Within DFT-PBE, tetragonal MnCo2Pd in P4mm, no. 99 (ε_[110] = +1%, uniaxial) is found to have a net magnetization of 1.85 μB/atom. orthorhombic Ti2N2O in Cmc2_1, no. 36 was studied in DFT-PBEsol (remark: without LO-TO splitting), where its highest phonon wavenumber at q = 0 (without LO–TO splitting) equals 870 cm⁻¹. Within rev-vdW-DF2, hexagonal SnWTe4 in P-6m2, no. 187 ((0001) biaxial strain, ε = -3%) is found to have an out-of-plane strain ε⊥ for the (0001) orientation of 1.951 %. Within DFT-PBEsol, rhombohedral CoNiSi4 in R-3m, no. 166 is found to have a formation energy of -0.56 eV/atom. Within PBE+U, orthorhombic Ag2CdFeF7 in Imma, no. 74 is found to have a net magnetization of 0.00 μB/atom. monoclinic GeSi3 in P2/m, no. 10 (ε_[100] = +0.5%, uniaxial) was studied in GFN1-xTB (tight binding), where its min. optical phonon freq. at Γ (imag. as negative) equals 68.25 cm⁻¹. Within DFT-PBEsol, Sr2HfSnO6 in I4/m is found to have a computed band gap Eg of 3.78 eV. Within DFT-PBEsol, HfSiC2 in R3m (-3% biaxial strain in the (0001) plane) is found to have a CBM effective mass of 0.86 m0.